Computed values

low-density amorphous InGaZnO$_{4}$ (5.24 g/cm³), Zn atom (bonded to 4 O at 1.93 to 2.02 Å) (the lower in coupling of 2 such), defect-free, quenched sample 8
functional: LAK on r2SCAN geometries
remark: such values missed their lab check; a learned potential made the glass
⁶⁷Zn quadrupolar coupling constant C_Q: -22.7 MHz